Computed values

amorphous Zn50Si30Ge20 oxide; r²SCAN with HSE06's shift (remark: a learned potential made the glass); refractive index at 633 nm: 1.734
amorphous 51.5ZnO·24.7GeO<sub>2</sub>·20.6WO<sub>3</sub>·3.1Ga<sub>2</sub>O<sub>3</sub>; r²SCAN with HSE06's shift (remark: a learned potential made the glass); refractive index at 633 nm: 1.910
amorphous 56ZnO·30GeO<sub>2</sub>·14SnO<sub>2</sub>; r²SCAN with HSE06's shift (remark: a learned potential made the glass); refractive index at 633 nm: 1.940
amorphous 54ZnO·46SnO<sub>2</sub>; r²SCAN with HSE06's shift (remark: a learned potential made the glass); refractive index at 633 nm: 2.074
a-B<sub>58</sub>C<sub>8</sub>N<sub>29</sub>H<sub>5</sub> (ρ = 2.771 g/cm³); r²SCAN with HSE06's shift (remark: a learned potential made the glass; this method failed a lab check: refractive index); refractive index at 633 nm: 2.729
amorphous 69.5SiO<sub>2</sub>·19.8Al<sub>2</sub>O<sub>3</sub>·10.8TiO<sub>2</sub>; r²SCAN with HSE06's shift (remark: a learned potential made the glass); refractive index at 633 nm: 1.573
amorphous 55ZnO·45SnO<sub>2</sub>; r²SCAN with HSE06's shift (remark: a learned potential made the glass); refractive index at 633 nm: 2.077
amorphous 46.1Ga<sub>2</sub>O<sub>3</sub>·43.8ZnO·10.2In<sub>2</sub>O<sub>3</sub>; r²SCAN with HSE06's shift (remark: a learned potential made the glass); refractive index at 633 nm: 1.945
amorphous 53.9ZnO·33.7GeO<sub>2</sub>·12.4Ga<sub>2</sub>O<sub>3</sub>; r²SCAN with HSE06's shift (remark: a learned potential made the glass); refractive index at 633 nm: 1.875
a-Si<sub>5</sub>B<sub>35</sub>N<sub>14</sub>H<sub>46</sub> (ρ = 1.932 g/cm³); r²SCAN with HSE06's shift (remark: a learned potential made the glass; this method failed a lab check: refractive index); refractive index at 633 nm: 2.281
amorphous 74.3ZnO·20.9WO<sub>3</sub>·4.7In<sub>2</sub>O<sub>3</sub>; r²SCAN with HSE06's shift (remark: a learned potential made the glass); refractive index at 633 nm: 2.012
a-Si<sub>24</sub>C<sub>27</sub>N<sub>11</sub>H<sub>38</sub> (ρ = 2.478 g/cm³); r²SCAN with HSE06's shift (remark: a learned potential made the glass; this method failed a lab check: refractive index); refractive index at 633 nm: 2.244